r2SCAN on r2SCAN+rVV10 geometries predicts that an N atom (in C4H12N2Sn; bonded to 2 C and Sn) of the adsorbed product of the step O-Sn(NMe2)3* + H → O-Sn(NMe2)2* + HNMe2 (earlier: Sn(NMe2)4 binds at O-H and loses NMe2 as HNMe2) on α-cristobalite SiO2(101) with 4.9 single silanols per nm² (coverage 0.61 per nm²) (remark: the product may have lower forms) has an initial-state Bader charge of N (no core hole) of -1.12 e, a final-state partial charge on N from Bader analysis, including the charge of the core hole of -1.19 e, a N local magnetic moment (spin part, ground state) of 0.35 μB, a local spin magnetic moment on N in the core-hole state of 0.03 μB and a change in adsorbate Bader electron population from the ground state to the core-hole state (overestimates electron transfer) of 0.17.

ωB97M-V/C-PCM//B3LYP-D4 gives the aqueous cleavage of the Hf-O bond of Hf(OH)3-OZr(OH)3 (a cluster model of doped or mixed HfO2) by F⁻ (explicit solvation by 3 extra H2O, etchant conc. 1 M, alternate mechanism to the lowest found, via initial addition of the new ligand to the metal) (remark: this method missed its lab check; the metal has fewer neighbors than in many solids, so may react far more easily than its film; the metal may hold too few waters; ωB97M-V's barriers on metals are below measured ones; forms with a further bridge, which can be much lower, were left out) a largest free energy barrier at 25 °C measured from the reactants or any preceding minimum of 72.3 kJ mol⁻¹.